{"compound": "fully strained Si0.5Ge0.5(001)-(2×1) on the Si lattice, Cl-covered, in-plane strain −2.0%", "system": "reaction H2(g) + Cl* → H* + HCl(g) (exchange with a surface group; the two bonds swap partners) at a surface Si atom, 2.36 nm² cell", "method": "ωB97M-V//r²SCAN+rVV10", "remark": "not checked against measurements; one random arrangement of the alloy", "adsorption energy prior to reaction, negative for binding [eV]": -0.04, "energy of the separated products relative to the separated reactants [eV]": 0.72, "ΔE_rxn from the separated reactants to the adsorbed products, prior to desorption [eV]": 0.54, "desorption energy of the gas-phase product [eV]": 0.17}